Formula	Case	Theory	Remark	Result
sapphire (Al2O3)	(Ge(Al)–Zn(Al)) defect complex, charge -1, spin 1/2, about C3 symmetry, nucleus: O with 4 Al at 1.83 to 2.00 Å, 4.24 Å from the atom with the most spin, mean of 3 alike	HSE06	this charge is never the stable one	isotropic ¹⁷O hyperfine constant A_iso -6.23 MHz; anisotropic ¹⁷O hyperfine coupling constant b (A∥ = a + 2b) -0.78 MHz; ¹⁷O nuclear quadrupole coupling e²Qq/h 2.19 MHz; η_Q 0.80; ∫(ρ↑ − ρ↓) dV over the atom's Voronoi cell 0.005 electrons; PAW-sphere s spin population of the atom 0.001 electrons
gas-phase ligand exchange Ni(EtCp)2 + AlCl3 → Ni(EtCp)Cl + Al(EtCp)Cl2	-	ωB97X-D3(BJ)	-	transition-state entropy at 298 K and 1 bar relative to the separated reactants, triplet path, step 1 of 2 -198.1 J/(mol K); ZPE contribution to the activation enthalpy ΔH‡ relative to separated reactants, triplet path, step 1 of 2 3.4 kJ mol⁻¹
surface reaction SiH3Cl(ads) → SiH3(ads) + Cl(ads) on Ni/Si-terminated NiSi(111) initially covered with PF3 at 2.6 per nm²	lateral cell area: 1.16 nm²	RPBE//rev-vdW-DF2	the clean surface was searched harder than the layer	coverage-induced shift of the transition-state energy from its clean-surface value, both relative to the gas phase 0.44 eV
m-ZrO2	(La(Zr)–La(Zr)) defect complex, charge -1, spin 1/2, about C1 symmetry, nucleus: O with 2 Zr at 2.09 to 2.15 Å and 2 La at 2.39 to 2.40 Å, 2.52 Å from the atom with the most spin	r2SCAN on HSE06 geometries	this charge is never the stable one	∫(ρ↑ − ρ↓) dV over the atom's Voronoi cell 0.062 electrons